DFT results

- IrO(CH<sub>2</sub>CHCHCH<sub>2</sub>)* on Ir(100): rev-vdW-DF2 (remark: some starts fell apart, so it may be short-lived) shortest bond from adsorbate Ir to surface Ir 2.52 Å, shortest bond from adsorbate C to surface Ir 2.13 Å, shortest bond from adsorbate O to surface Ir 1.94 Å, Ir-C bond length within the adsorbate 2.06 Å, C-C bond length within the adsorbate 1.49 Å, Ir-O bond length within the adsorbate 1.88 Å